Simulation summary

Crystal; Case; Theory; Remark; log10 of the pseudo-first-order Eyring rate constant per bond in s⁻¹ at 80 °C and 1 mol/L etchant
aqueous reaction of OH⁻ with [B(OH)₃-OSiH₃]⁻ (a cluster representing borosilicate glass) that breaks the B–O bond; 3 further explicit waters, etchant at 1 mol/L, dissociative path; DLPNO-CCSD(T)/CBS//B3LYP-D4 plus ωB97M-V/SMD solvation; "this method missed its lab check; the change with temperature is unreliable; continuum solvation is poor at so high a charge"; 2.0